Calculated properties

AgZnVO4 (space group I-4) (+0.8% biaxial strain in the (100) plane) was studied in HISS, where its lowest optical phonon frequency at Γ (imaginary shown as negative) equals 65.89 cm-1.

C₂HgN₂ (space group I4̄2d, no. 122) (external pressure of 2 GPa) was studied in HSE06+D3(BJ), where its lowest optical phonon frequency at Γ (imaginary shown as negative) equals 40.24 cm-1.

Zn₃Y (space group Pm3̄m, no. 221) was studied in rev-vdW-DF2, where its lowest optical phonon frequency at Γ (imaginary shown as negative) equals 56.03 cm-1.

Within HSE06, Y₃RhGa₃Si₂ (space group P6̄2m, no. 189) is found to have a lowest optical phonon frequency at Γ (imaginary shown as negative) of 129.3 cm-1.

Pd₂In₃ (space group P3̄m1, no. 164) (uniaxial strain ∥ [112̄0]: -2%) was studied in r2SCAN, where its lowest optical phonon frequency at Γ (imaginary shown as negative) equals 91.04 cm-1.

Sn₃Si₇ (space group I4̄m2, no. 119) (uniaxial strain ∥ [110]: -3%) was studied in SevenNet-l3i5 (machine-learned potential), where its lowest optical phonon frequency at Γ (imaginary shown as negative) equals 40.61 cm-1.

Al₄AsSbBi₂ (space group P2/m, no. 10) (external pressure of 2 GPa) was studied in PBEsol, where its lowest optical phonon frequency at Γ (imaginary shown as negative) equals -34.61 cm-1.

Within MACE-MPA-0 (machine-learned potential), NaAlS₂ (space group C2/c, no. 15) (keeping the InAlS₂ lattice) is found to have a lowest optical phonon frequency at Γ (imaginary shown as negative) of -33.45 cm-1.